compound	space group	case	functional	remark	result	measured
Ba3V2O7	P2_1/c, no. 14	-	DFT (r2SCAN)	the magnetic order is undecided	net moment 0.17 μB per atom	-
Nb3Ag5	Cmmm, no. 65	-	DFT (r2SCAN)	-	energy of formation 0.33 eV per atom	-
Cu3MoO3	Pmm2, no. 25	-	DFT (r2SCAN)	-	energy of formation -1.14 eV per atom	-
LiNO3	P4_332, no. 212	-	r2SCAN for the defects, against the other code's G0W0 band edges	-	p-type doping limit above G0W0's valence-band top 4.08 eV; n-type doping limit below G0W0's conduction-band bottom 2.30 eV	-
Mn2RhCu4	Cmmm, no. 65	-	DFT (r2SCAN)	-	volume 12.6 Å³ per atom	-
Ti2TcO6	Pbcn, no. 60	-	DFT (r2SCAN)	-	bulk modulus 233 GPa	-
Ga2SnO3	P2/m, no. 10	-	r2SCAN+rVV10	-	energy of formation -1.57 eV per atom	-
KLiLa5MoTc4O18	Pc, no. 7	-	hybrid DFT (HSE06)	the magnetic order is undecided	net moment 0.10 μB per atom	-
CrS2	P-3m1	-	r2SCAN+rVV10	-	density 3.73 g/cm³; energy above competing phases 120 meV/atom; cohesive energy 4.06 eV/atom; states at Fermi level 0.52 per eV per atom	-
Sr2CoPdO4	Pc, no. 7	-	r2SCAN+U	-	volume 14.2 Å³ per atom	-
LiSiBO4	R3	-	DFT (r2SCAN)	-	shear modulus 80 GPa; Young's modulus 200 GPa	-
LaPd6Si3	P2_1/c, no. 14	-	DFT (r2SCAN)	-	energy of formation -0.83 eV per atom	-
Ca2MgO3	Cmcm, no. 63	nonmagnetic calculation	DFT (r2SCAN)	-	volume 12.5 Å³ per atom	-
SiP2N4S	Pca2_1, no. 29	-	r2SCAN+rVV10	-	calculated band gap 0.71 eV	-
Ta6Co6Al	R-3m, no. 166	-	DFT (r2SCAN)	-	shear modulus 111 GPa; Young's modulus 280 GPa	-
AlHfBO5	P4/nmm	-	DFT (r2SCAN)	-	density 5.22 g/cm³; energy above competing phases 249 meV/atom; cohesive energy 6.82 eV/atom	-
SrCaGe2O6	Pmn2_1, no. 31	-	r2SCANh	-	calculated least direct gap 2.96 eV; calculated band gap with spin-orbit coupling 2.96 eV; density 5.78 g/cm³; energy above competing phases 89 meV/atom	-
Ca2LaSnN	P4/mmm, no. 123	-	HSE06 with spin-orbit coupling	-	calculated band gap 0.00 eV	-
LiLa4ScTiO10	P2_1, no. 4	-	DFT (r2SCAN)	-	bulk modulus 100 GPa	-
Mn2FeOsO6	R3, no. 146	-	r2SCAN+U	-	energy above competing phases 11 meV/atom	-
Ti8ReFe7	Pm-3m	-	DFT (r2SCAN)	-	shear modulus 113 GPa; Young's modulus 287 GPa	-
Zn3WO6	Pa-3, no. 205	-	DFT (r2SCAN)	-	density 6.55 g/cm³; energy above competing phases 69 meV/atom; cohesive energy 4.81 eV/atom	-
ZnSnSb2	P-4m2, no. 115	-	r2SCAN+rVV10	-	energy of formation -0.08 eV per atom	-
Mg3MoN4	Pmn2_1, no. 31	-	DFT (r2SCAN)	-	volume 12.8 Å³ per atom	-
BaNi3Se4	P2_1/c, no. 14	-	DFT (r2SCAN)	-	net moment 0.00 μB per atom	-
LiBeTiF7	P2_13, no. 198	-	a learned potential, quasi-harmonic to first order, on a structure that the potential relaxed and DFT didn't	-	mean linear thermal expansion at 300 K by a learned potential 0.0 10⁻⁶/K; mean linear thermal expansion from 300 to 1000 K by a learned potential 2.8 10⁻⁶/K; mean Grüneisen parameter at 300 K by a learned potential 0.00; thermal pressure coefficient at 300 K by a learned potential 0.00 MPa/K; thermal expansion along a at 300 K by a learned potential 0.0 10⁻⁶/K; thermal expansion along b at 300 K by a learned potential 0.0 10⁻⁶/K	-
TiW3Si2	P4mm	-	DFT (r2SCAN)	-	density 12.34 g/cm³; energy above competing phases 160 meV/atom; cohesive energy 6.53 eV/atom; states at Fermi level 0.46 per eV per atom	-
Ti5Mn4	R-3	double counting: fixed, bands: pbesol, kelvin: 600	PBEsol+DMFT at 600 K with a fixed double counting, paramagnetic	-	paramagnet's gap by DMFT 0.0 eV; mass enhancement by DMFT 1.50; electronic heat capacity coefficient γ by DMFT, per formula unit 48.1 mJ/(mol K²); paramagnet's largest lasting local moment along one axis by DMFT 0.80 μB; largest instantaneous local moment along one axis by DMFT 2.15 μB	-
Ba3RuP3	C2/m, no. 12	-	DFT (r2SCAN)	-	energy of formation -0.88 eV per atom	-
NiScRhO5	Cc	-	r2SCAN+U	-	calculated least direct gap 0.11 eV	-
TiO2	Pnma	-	DFT (r2SCAN)	-	density 2.70 g/cm³; energy above competing phases 67 meV/atom; cohesive energy 6.71 eV/atom	TiO2 (phase not stated): cohesive energy = 6.45 eV per atom (heats of formation); TiO2 (rutile, P42/mnm): density = 4.25 g/cm³
CuZrS2	P3m1, no. 156	(0001)-oriented surface	DFT (r2SCAN)	-	surface energy 0.43 J/m²	-